formula, symmetry, case, method, remark, result
"initially bare monoclinic HfO2(-111), after adsorbing 1.5 HCl per nm²", -, 1.31 nm² cell, r2SCAN+rVV10, -, highest occupied level of the slab (relative to vacuum) -6.93 eV; lowest unoccupied level of the slab (relative to vacuum) -2.45 eV
V_O near the a-Al2O3/a-InGaZnO4 interface, -, "2.5 Å into the amorphous InGaZnO4 from interface 2, total charge +1, reaction: H in the O vacancy → the vacancy + H on a nearby anion", DFT (r2SCAN), "one path at one site in one model; an end point may not be fully relaxed; may include a change elsewhere in the stack; more than one step, with one saddle converged; not checked against measurements", forward barrier 0.87 eV
CdSe, F-43m, "inclusion of four hexagonally stacked layers on (111), both faces together", LDA on r2SCAN geometries, -, step in an electron's potential energy across the fault (going towards the cation face) 0.077 eV
Si–Si bond rupture in aqueous medium with HF2⁻ as the etching species (silicon represented by the cluster SiH2(OH)–Si(OH)3), -, "explicit solvation by 3 further H2O, 1 mol dm⁻³ etchant, by an associative mechanism", LC-ωPBE-D3(BJ)/SMD//B3LYP-D4, "this method missed its lab check; B3LYP-D4 and ωB97M-V disagree, so the saddle may be misplaced", "Gibbs energy barrier at 25 °C (largest rise from the reactants or any minimum reached first) 109.4 kJ/mol; log10 of the Eyring rate per bond in s⁻¹ (25 °C, 1 mol/L of etchant) -6.4"
intermediate minimum on the potential energy surface for the gas-phase ligand exchange TaBr5 + BH3 → TaHBr4 + BH2Br, -, "singlet, both breaking and forming bonds present", ωB97X-D3(BJ), -, Ta-Br distance (bond that the reaction breaks) 2.60 Å; Ta-Br Mayer bond order (bond that the reaction breaks) 0.66; B-H distance (bond that the reaction breaks) 1.28 Å; B-H Mayer bond order (bond that the reaction breaks) 0.55; Ta-H distance (bond that the reaction forms) 1.96 Å; Ta-H Mayer bond order (bond that the reaction forms) 0.35
all-amorphous SiO2-on-InGaZnO4 stack, -, "Ga vacancy with added H (charge 0; 2.8 Å into the amorphous InGaZnO4 from the interface; nearest its centre are H at 0.6 Å, O at 1.4 Å and O at 1.9 Å) in a stack", PBEsol on HSE06 geometries, atoms' shifts narrowly missed their lab check; one small model of the interface; includes a wider rearrangement of the stack, "initial-state In 3d binding-energy shift caused by the defect (one atom 3.1 Å from the defect's centre) -0.05 eV; initial-state O 1s binding-energy shift caused by the defect (one atom 3.2 Å from the defect's centre) 0.16 eV; initial-state In 3d binding-energy shift caused by the defect (one atom 3.2 Å from the defect's centre) -0.14 eV; initial-state Ga 2p binding-energy shift caused by the defect (one atom 3.2 Å from the defect's centre) -0.25 eV; initial-state Ga 2p binding-energy shift caused by the defect (one atom 3.3 Å from the defect's centre) 0.01 eV; initial-state O 1s binding-energy shift caused by the defect (one atom 3.5 Å from the defect's centre, the 3rd highest in value of 3 sorts there) -0.29 eV"
polar o-Hf0.5Zr0.5O2 with 6.25% of the cations replaced by Ce, -, "σ = 0, Hf15Zr15Ce2O64 SQS (one configuration), monodomain, direction 1 = longest axis, direction 3 = +P defined from the fluorite structure", hybrid DFT (HSE06), not checked against measurements, piezoelectric constant e33 -1.40 C/m²; piezoelectric constant e31 -1.91 C/m²; piezoelectric constant e32 -1.62 C/m²; piezoelectric constant e15 -0.29 C/m²; piezoelectric constant e24 0.59 C/m²
"Mg-doped InP (F-43m, 7.3×10²⁰ cm⁻³, 3.7% of In sites substituted)", -, "neutral dopants in a periodic supercell, undoped r2SCAN+rVV10 lattice parameters", DFT (r2SCAN), not checked against measurements, change from spin-orbit coupling in the Fermi level's depth in the band (undoped host with as many holes in rigid bands) 0.027 eV
bare ruthenium(0001), -, "reaction SiH3(NiPr2) → SiH2(NiPr2)* + H* (SiH3(NiPr2) = (diisopropylamino)silane) at a full inhibitor layer of aniline (bound by aniline → C6H6N* + ½ H2; 1.9 per nm²), less one molecule per cell,, 1.57 nm² slab cell, gas phase at 10 Pa", transition-state theory on optB88-vdW//r2SCAN+rVV10, not checked against measurements; an upper limit; with estimated vibrations, log10 of the reaction probability per collision (250 °C) 0.0
β-Si3N4(0001) with 6.0 NH2 and 6.0 NH per nm², -, "N atom (in C6H23HfN6Ti; bonded to 2 C and Ti; one of 3 alike) of the adsorbed product of the step Hf-N-H* + Ti(NMe2)4 → Hf-N-Ti(NMe2)3* + HNMe2 (earlier: HfCl4 binds at N-H and loses Cl as HCl, then NH3 replaces the grafted group's Cl with NH2, releasing HCl (three times)), coverage 0.67 per nm²", r2SCAN on r2SCAN+rVV10 geometries, the product may have lower forms, "Bader charge of N (ground state) -1.25 e; Bader charge of N (with the core hole, counting its charge) -1.19 e; adsorbate's gain of Bader electrons with the core hole (which overstates the charge transfer) 0.14; range of the initial-state N 1s shifts over the like atoms (highest less lowest) 0.26 eV"
GaAs(110)–HfO2 interface structure, -, Ga atom (bonded to 1 O at 1.99 Å and 3 As at 2.45 to 2.63 Å; 0.7 Å into the GaAs from the interface) in a stack, r2SCAN ΔSCF on HSE06 geometries, atoms' shifts narrowly missed their lab check; one small model of the interface, core-level Ga 2p binding-energy shift (relative to the mean line inside the GaAs) 0.37 eV
"AlN(10-10), with one NH2 on each top Al and one H on each top N", -, "band of the N-H stretch of hydrogen-bonded NH bonded to three Al (one mode per cell) at the reacting site after the step N-H* + Hf(NEtMe)4 → N-Hf(NEtMe)3* + HNEtMe, 0.9 nm² cell", r2SCAN+rVV10, not checked against measurements; noisy force constants; the product may have lower forms, "infrared intensity (per cell, field normal to the surface) 21 km/mol"
methylated amorphous SiO2 with 2.8 Si-CH3/nm² and 1.4 OH/nm² (model of SiOCH), -, "HfCl4 adsorbed, 1.45 nm² supercell", r2SCAN+rVV10, one patch of a glass that a learned potential made; the slab may have a lower form, shortest distance from the molecule's Hf to the surface's O 2.38 Å; shortest distance from the molecule's Cl to the surface's H 2.38 Å; elongation of the molecule's most stretched Hf-Cl bond on adsorption 6 %; net Bader charge of the adsorbed molecule -0.06 e
gas-phase reaction Zn(NMe2)(OiPr) → Zn(OiPr) + NMe2, -, -, a collision-limit estimate on r2SCAN-D4//PBE0-D3(BJ), not checked against measurements, log10 of an upper bound on the high-pressure rate constant in s⁻¹ (200 °C) -9.4; log10 of an upper bound on the high-pressure rate constant in s⁻¹ (300 °C) -4.5; log10 of an upper bound on the high-pressure rate constant in s⁻¹ (400 °C) -1.0
the reaction NH3* + Cl* → NH2* + HCl* on Al/Ir-terminated IrAl(110), -, -, r2SCAN+rVV10//rev-vdW-DF2, the same calculation in rev-vdW-DF2 missed its lab check; a lower minimum lies just before the saddle, activation barrier from the separately adsorbed reactants 1.43 eV
HCOOH(ads) on Mo(110) precovered with cyclopentadienyl (Cp) groups at 2.3 per nm², -, surface cell area 1.75 nm², r2SCAN+rVV10//rev-vdW-DF2, the same calculation in rev-vdW-DF2 missed its lab check on clean surfaces; the clean surface's cell may differ in width, change in adsorption energy from the clean surface (positive if weaker) 0.05 eV